DFT results

compound & symmetry & case & method & result \\
\hline
TiVC & R3m & (11-20) surface, 7.5 Å film & r²SCAN & calculated Eg 0.00 eV \\
LaPdGa2Si(100) surface & Imm2 & 8.4 Å film & GGA-PBEsol & E_vac − EF 4.02 eV \\
TiNi3Si4 & Pm & neutral Ti vacancy, 32-atom cell & GGA-PBEsol & electronic DOS in a window of about ±0.4 eV centered on the Fermi energy 0.533 states/eV per atom \\
Ca2MoO5 & C2 & (100) surface, 4.3 Å film & r²SCAN & electron affinity (EA) 1.88 eV \\